Computed values

crystal; system; method; remark; thermochemical threshold energy at 0 K [eV]
H⁻ + SiH2(NC4H8)⁺ ion-pair channel of gas-phase SiH3(NC4H8) under electron impact; ligand: pyrrolidino; B2GP-PLYP-D3(BJ)//ωB97X-D3(BJ); not checked against measurements; 9.24
gas-phase dissociative electron attachment e⁻ + ZnMeEt → ZnMe + C2H5⁻; -; B2GP-PLYP-D3(BJ)//ωB97X-D3(BJ); not checked against measurements; 3.16
the gas-phase ion-pair formation e⁻ + WO2H → WO2⁺ + H⁻ + e⁻; -; B2GP-PLYP-D3(BJ)//ωB97X-D3(BJ); not checked against measurements; 11.36
electron-impact cracking of PtBr2(CO)2 gas to PtBr(CO)2⁺ + Br + 2e⁻; -; ωB97M-V//ωB97X-D3(BJ); not checked against measurements; 11.11
the gas-phase dissociative ionization e⁻ + ReF3 → ReF2 + F⁺ + 2 e⁻; -; CCSD(T)//ωB97X-D3(BJ); not checked against measurements; 21.82
gas-phase dissociative electron attachment e⁻ + GeMe3(NSi2H6) → GeMe3 + NSi2H6⁻; -; PBE0-D3(BJ)//ωB97X-D3(BJ); not checked against measurements; 1.19
the gas-phase dissociative electron attachment e⁻ + CHCl2I → CCl2I + H⁻; -; PBE0-D3(BJ)//ωB97X-D3(BJ); not checked against measurements; 3.13
gas-phase dissociative ionization e⁻ + ScMe3 → ScMe2 + CH3⁺ + 2 e⁻; -; B2GP-PLYP-D3(BJ)//ωB97X-D3(BJ); not checked against measurements; 12.64
electron-attachment-induced cleavage of vapor-phase AsOBr3 into neutral AsOBr2 and the atomic bromine anion; -; ωB97M-V//ωB97X-D3(BJ); not checked against measurements; -1.14
electron-attachment-induced cleavage of vapor-phase GeCl2(OH) into neutral GeCl(OH) and the atomic chlorine anion; -; CCSD(T)//ωB97X-D3(BJ); not checked against measurements; -1.76
PF3⁻ formation from RuH2(PF3)2 by gas-phase DEA with loss of neutral RuH2(PF3); -; PBE0-D3(BJ)//ωB97X-D3(BJ); not checked against measurements; 1.96
gas-phase dissociative ionization e⁻ + C2H3F → CHF=CH⁺ (rearranged) + H + 2 e⁻; parent molecule: fluoroethylene; PBE0-D3(BJ)//ωB97X-D3(BJ); -; 13.44
gas-phase ion-pair formation e⁻ + SiMe2(OH) → SiMe(OH)⁺ + CH3⁻ + e⁻; -; r2SCAN-D4//ωB97X-D3(BJ); not checked against measurements; 10.37
gas-phase dissociative electron attachment e⁻ + GeCl3(dmae) → GeCl2(dmae) + Cl⁻; dmae: 2-dimethylaminoethoxo; B2GP-PLYP-D3(BJ)//ωB97X-D3(BJ); not checked against measurements; 0.05
the gas-phase dissociative electron attachment e⁻ + Ni(C2H4)(CO)2 → Ni(C2H4)(CO)⁻ + CO; -; ωB97M-V//ωB97X-D3(BJ); "not checked against measurements; the double hybrid and the other functionals disagree"; 1.12
electron-impact cracking of PtOF2 gas to PtF2⁺ + O + 2e⁻; -; B2GP-PLYP-D3(BJ)//ωB97X-D3(BJ); not checked against measurements; 13.87
electron-attachment-induced cleavage of vapor-phase ClNO2 into neutral ClNO and the atomic oxygen anion; -; PBE0-D3(BJ)//ωB97X-D3(BJ); not checked against measurements; 1.83
the gas-phase dissociative electron attachment e⁻ + CuCp(CO) → Cu(CO) + Cp⁻; -; PBE0-D3(BJ)//ωB97X-D3(BJ); not checked against measurements; 1.95
dissociative electron ionisation of an isolated GeBr2I2 molecule giving neutral GeBr2I, I⁺ and 2 outgoing electrons; -; PBE0-D3(BJ)//ωB97X-D3(BJ); not checked against measurements; 12.72
the gas-phase dissociative ionization e⁻ + FSO3H → SO2F + OH⁺ + 2 e⁻; parent molecule: fluorosulfonic acid; CCSD(T)//ωB97X-D3(BJ); not checked against measurements; 16.87
electron-impact cracking of WHF gas to WH⁺ + F + 2e⁻; -; PBE0-D3(BJ)//ωB97X-D3(BJ); not checked against measurements; 13.61
gas-phase dissociative ionization e⁻ + Zr(NH2)2(NMe2)2 → Zr(NH2)2(NMe2) + NMe2⁺ + 2 e⁻; -; r2SCAN-D4//ωB97X-D3(BJ); "not checked against measurements; a ground state's spin is unsure; the ion is taken intact, though it has a lower isomer"; 12.07
electron-attachment-induced N2 loss from gas-phase Ni(CO)(N2) giving Ni(CO)⁻; -; B2GP-PLYP-D3(BJ)//ωB97X-D3(BJ); not checked against measurements; 0.60
the gas-phase ion-pair formation e⁻ + MnH(CO) → Mn(CO)⁺ + H⁻ + e⁻; -; ωB97M-V//ωB97X-D3(BJ); not checked against measurements; 8.50